RhSi (space group Pnma), migration of the He interstitial, He kicks out Si and takes its lattice site en route by DFT-r2SCAN (remark: not checked against measurements) -> [010] migration barrier ΔE_mig without zero-point vibrational energy (ZPVE) 0.92 eV, ZPE-corrected diffusion barrier along [010] 0.87 eV
Ni2Si (space group Pnma), P migration by the interstitial mechanism, at rest P takes a site of Si and pushes that atom out by r²SCAN+rVV10 on rescaled r²SCAN geometries (remark: not checked against measurements; the lowest interstitial has a host atom off its site, which may take a high barrier to reach; in the undisturbed crystal it would dissolve less, bind to vacancies more strongly and perhaps move faster; the small cell strains the saddle, raising its energy; reaching this path from the most stable site may cost more) -> [010] migration barrier ΔE_mig without zero-point vibrational energy (ZPVE) 0.89 eV, diffusion barrier along [010] with r2SCAN zero-point correction 0.87 eV